Rb3NbPo4 [I-43m]; r²SCAN+rVV10; formation energy relative to the convex hull: 31 meV per atom; cohesive energy (E_coh): 3.10 eV atom⁻¹; density ρ: 5.63 g cm⁻³; formation energy per atom including spin-orbit coupling: -0.640 eV atom⁻¹